Formula  System  Functional  Remark  Adsorption energy per H₂O relative to the bare film (negative if favorable) [eV]
free-standing (110) slab of tetragonal (P42/nmc) ZrO₂ with 2 cation layers  hkl in the 3.6 × 3.6 × 5.2 Å cell setting, 2 H₂O/26 Å² adsorbed on each face  r²SCAN on r²SCAN+rVV10 geometries  the same calculation in r2SCAN+rVV10 missed its lab check; the bare film was held to its symmetry  -2.425